Computed values

Within scalar-relativistic ωB97M-V, a pair of neutral Mg and Pt atoms in vacuum (classical trajectories on the repulsive branch of the lowest potential curve found, at the stated c.m. energy) (remark: not checked against measurements) is found to have a transport cross-section σ_tr at E = 100 eV of 3.83 Å², a transport cross-section σ_tr at E = 300 eV of 2.34 Å², a transport cross-section σ_tr at E = 1000 eV of 1.21 Å² and a transport cross-section σ_tr at E = 3000 eV of 0.608 Å².
Within scalar-relativistic MP2, a pair of neutral Cd and Au atoms in vacuum (classical trajectories on the repulsive branch of the lowest potential curve found, at the stated c.m. energy) (remark: not checked against measurements) is found to have a transport cross-section σ_tr at E = 100 eV of 5.73 Å² and a transport cross-section σ_tr at E = 300 eV of 3.75 Å².
a pair of neutral B and Se atoms in vacuum (classical trajectories on the repulsive branch of the lowest potential curve found, at the stated c.m. energy) was studied in scalar-relativistic r2SCAN (remark: not checked against measurements), where its transport cross-section σ_tr at E = 100 eV equals 2.23 Å², its transport cross-section σ_tr at E = 300 eV equals 1.19 Å², its transport cross-section σ_tr at E = 1000 eV equals 0.533 Å² and its transport cross-section σ_tr at E = 3000 eV equals 0.213 Å².
a pair of neutral Sc and Sn atoms in vacuum (classical trajectories on the repulsive branch of the lowest potential curve found, at the stated c.m. energy) was studied in scalar-relativistic CCSD(T) (remark: not checked against measurements), where its transport cross-section σ_tr at E = 100 eV equals 4.68 Å², its transport cross-section σ_tr at E = 300 eV equals 2.77 Å², its transport cross-section σ_tr at E = 1000 eV equals 1.43 Å² and its transport cross-section σ_tr at E = 3000 eV equals 0.723 Å².
Within scalar-relativistic LDA, a pair of neutral B and Kr atoms in vacuum (classical trajectories on the repulsive branch of the lowest potential curve found, at the stated c.m. energy) (remark: not checked against measurements) is found to have a transport cross-section σ_tr at E = 100 eV of 2.49 Å², a transport cross-section σ_tr at E = 300 eV of 1.30 Å², a transport cross-section σ_tr at E = 1000 eV of 0.566 Å² and a transport cross-section σ_tr at E = 3000 eV of 0.228 Å².
a pair of neutral P and Pd atoms in vacuum (classical trajectories on the repulsive branch of the lowest potential curve found, at the stated c.m. energy) was studied in scalar-relativistic PBE0 (remark: not checked against measurements), where its transport cross-section σ_tr at E = 100 eV equals 3.61 Å², its transport cross-section σ_tr at E = 300 eV equals 2.30 Å², its transport cross-section σ_tr at E = 1000 eV equals 1.19 Å² and its transport cross-section σ_tr at E = 3000 eV equals 0.575 Å².
Within scalar-relativistic MP2, a pair of neutral Ni and As atoms in vacuum (classical trajectories on the repulsive branch of the lowest potential curve found, at the stated c.m. energy) (remark: not checked against measurements; far from CCSD(T), as second order isn't enough) is found to have a transport cross-section σ_tr at E = 100 eV of 3.54 Å².
Within scalar-relativistic r2SCAN, a pair of neutral Al atoms in vacuum (classical trajectories on the repulsive branch of the lowest potential curve found, at the stated c.m. energy) (remark: not checked against measurements) is found to have a transport cross-section σ_tr at E = 100 eV of 2.58 Å², a transport cross-section σ_tr at E = 300 eV of 1.39 Å², a transport cross-section σ_tr at E = 1000 eV of 0.608 Å² and a transport cross-section σ_tr at E = 3000 eV of 0.239 Å².
Within scalar-relativistic CCSD(T), a pair of neutral He and Rb atoms in vacuum (classical trajectories on the repulsive branch of the lowest potential curve found, at the stated c.m. energy) (remark: not checked against measurements) is found to have a transport cross-section σ_tr at E = 100 eV of 1.69 Å², a transport cross-section σ_tr at E = 300 eV of 0.793 Å², a transport cross-section σ_tr at E = 1000 eV of 0.288 Å² and a transport cross-section σ_tr at E = 3000 eV of 0.0998 Å².
a pair of neutral Ni and Ta atoms in vacuum (classical trajectories on the repulsive branch of the lowest potential curve found, at the stated c.m. energy) was studied in scalar-relativistic PBE0 (remark: not checked against measurements), where its transport cross-section σ_tr at E = 100 eV equals 3.95 Å², its transport cross-section σ_tr at E = 300 eV equals 2.62 Å², its transport cross-section σ_tr at E = 1000 eV equals 1.55 Å² and its transport cross-section σ_tr at E = 3000 eV equals 0.873 Å².
a pair of neutral Na and Zn atoms in vacuum (classical trajectories on the repulsive branch of the lowest potential curve found, at the stated c.m. energy) was studied in scalar-relativistic MP2 (remark: not checked against measurements), where its transport cross-section σ_tr at E = 100 eV equals 2.79 Å², its transport cross-section σ_tr at E = 300 eV equals 1.64 Å², its transport cross-section σ_tr at E = 1000 eV equals 0.775 Å² and its transport cross-section σ_tr at E = 3000 eV equals 0.354 Å².
Within scalar-relativistic LDA, a pair of neutral Cu and Ru atoms in vacuum (classical trajectories on the repulsive branch of the lowest potential curve found, at the stated c.m. energy) (remark: not checked against measurements) is found to have a transport cross-section σ_tr at E = 100 eV of 3.86 Å², a transport cross-section σ_tr at E = 300 eV of 2.47 Å², a transport cross-section σ_tr at E = 1000 eV of 1.39 Å² and a transport cross-section σ_tr at E = 3000 eV of 0.763 Å².